Calculated properties

At the r²SCAN with semicore states level, an In atom (bonded to 6 O at 2.10 to 2.26 Å) in amorphous InGaZnO4 (cooled at 270 K/ps) (defect-free, quenched sample 7) (remark: such values missed their lab check, which had only other elements; a learned potential made the glass) shows a quadrupole coupling C_Q of ¹¹⁵In of 217 MHz.